First-principles data

Task: estimate the PET-OMat-S (machine-learned potential) result for the Ta4Nb5 (10-10) surface (space group P-3m1) (4.0 Å slab).
Answer: surface formation energy 2.29 J m-2

Q: What does r²SCAN+D3(BJ) give for LiInSi2O6 (space group C2/c)?
A: The formation energy per atom is -2.69 eV atom⁻¹.

Q: What does PET-OMat-S (machine-learned potential) give for a neutral As monovacancy in La2PdAs (space group Cmcm) (32-atom supercell, referenced to the pure elements)?
A: The E_f is 3.47 eV.

Q: What does DFT-LDA give for Sn incorporated on the Ga sublattice in ordered Sc0.5Ga0.5N (space group P3m1) (substitution level 1/9) (remark: doubtful: it includes the strain energy of another functional's geometry)?
A: The substitutional energy is 2.20 eV.

Q: What does vdW-DF2 give for a neutral Mg-on-Zn antisite in Mg7Zn (space group P3m1) (72-atom cell, Mg-rich) (remark: doubtful: it includes the strain energy of another functional's geometry)?
A: The E_f is 0.09 eV.

Task: estimate the GGA-PBEsol result for the (001) surface of LaIrGe2 (space group Cmcm) (4.4 Å film).
Answer: density of electronic states g(E) within roughly 0.2 eV on either side of the Fermi level 0.642 states/eV per atom

Task: estimate the DFT-LDA result for a neutral C monovacancy (site 8 of 9) in Ge5Si2C9 (space group Pm) (32-atom supercell).
Answer: density of electronic states g(E) within roughly 0.4 eV on either side of the Fermi level 0.194 states/eV per atom

Q: What does PET-OMat-S (machine-learned potential) give for the Co2NiAgAl4 (100) surface (space group Cmmm) (12.1 Å slab)?
A: The surface formation energy is 1.70 J m-2.

Task: estimate the rMS-RPBEl result for Pb incorporated on the Ga sublattice (site 2 of 2) in GaAlB2N4 (space group P3m1) (Pb doping level: 25%) (remark: doubtful).
Answer: total magnetization of the cell 0.412 Bohr magnetons and highest spin moment of any atom 0.115 Bohr magnetons

Task: estimate the r²SCAN result for B substituting for C (next to 4 Ge) in SnGe5C2 (space group Cm) (1 in 8).
Answer: density of electronic states g(E) within roughly 0.4 eV on either side of the Fermi level 0.076 states/eV per atom

Q: What does r²SCAN give for a neutral Y monovacancy (next to 3 As and 3 Te) in Y8As3Te4Se (space group R-3m) (32-atom supercell)?
A: The density of electronic states g(E) within roughly 0.4 eV on either side of the Fermi level is 0.334 states/eV per atom.

Q: What does r²SCAN give for the FrLi2As (010) surface (space group Pmmn) (14.1 Å slab)?
A: The electron affinity χ is 1.81 eV.